{"formula": "tetragonal WSi2", "sg": "I4/mmm", "case": "Ti substituting for W, under +2% of biaxial strain in the (001) plane, 1 in 9", "xc": "PBE", "density of states within about 0.4 eV of the Fermi level [states/eV per atom]": 0.213}
{"formula": "GeSiCSn", "sg": "P3m1, No. 156", "xc": "PBE", "density of states within about 0.4 eV of the Fermi level [states/eV per atom]": 0.088}